We ran RPBE//r2SCAN+rVV10 on a neutral Bi atom on Si's site in clean Si(001)-2×1, strained by −3.0% in its plane (2.22 nm² cell) (remark: r2SCAN+rVV10 missed its lab check; may include the trapping of the dopant's carrier) and found that its segregation energy from the ninth to the top atomic layer, negative if favourable is -2.41 eV, its ΔE(9→2), negative when favorable is -0.77 eV, its layer-9-to-layer-3 segregation energy, inter-row position, negative values favour segregation is -0.44 eV, its third-layer segregation energy under a dimer row, referenced to the ninth layer, negative if favourable is -0.31 eV, its segregation energy from the ninth to the fourth atomic layer (between the dimer rows), negative if favourable is -0.36 eV and its E_seg(9→4), site below a dimer row, negative = favourable is -0.17 eV.

We ran rev-vdW-DF2//r2SCAN+rVV10 on a neutral S atom on Si's site in H-covered Si(001)-2×1, strained by +1.5% in its plane (A = 2.44 nm² per surface cell) (remark: r2SCAN+rVV10 missed its lab check; includes a rearrangement of the surface; may include the trapping of the dopant's carrier) and found that its segregation energy from the ninth to the top atomic layer, negative if favourable is -0.39 eV, its ΔE(9→2), negative when favorable is -0.17 eV, its layer-9-to-layer-3 segregation energy, inter-row position, negative values favour segregation is 0.16 eV and its third-layer segregation energy under a dimer row, referenced to the ninth layer, negative if favourable is -0.24 eV.